{"formula": "B at the Cu(111)/α-Al2O3(0001) coincidence interface with Al-terminated α-Al2O3", "case": "substituting for Cu 1.0 Å from the interface plane, towards the Al2O3, one solute atom per 0.72 nm², matched at 13:4 surface cells, rotated by 13.9°, Al2O3 strained by -4.2% and -4.2%", "xc": "DFT-r2SCAN", "remark": "not checked against measurements; an idealized interface, with no sites tried inside the Al2O3; the cell's two interfaces act on each other across the thin layer; a lower, rearranged form isn't counted", "segregation energy with respect to the interstitial solute in bulk Cu (negative if bound) [eV]": -2.47}